Within r²SCAN, a freestanding 1.27-nm-thick (101̄0)-oriented thin film of hexagonal Ti [P6₃/mmc, No. 194] (10 atomic planes, both surfaces ending in Ti 0.85 Å above the adjacent plane as cut) (remark: magnetic here, unlike the bulk, perhaps spuriously) is found to have a relaxed interlayer spacing d_1,2 (layers numbered from the top) of 0.804 Å, a relaxed interlayer spacing d_2,3 (layers numbered from the top) of 1.619 Å and a relaxed interlayer spacing d_3,4 (layers numbered from the top) of 0.868 Å.